Calculated properties

1. W₃TaGeSi₇ (Cm, monoclinic), Ti_W center (site 1 of 3), 11.1% Ti: PBE density of states within about 0.4 eV of the Fermi level 0.244 states/eV per atom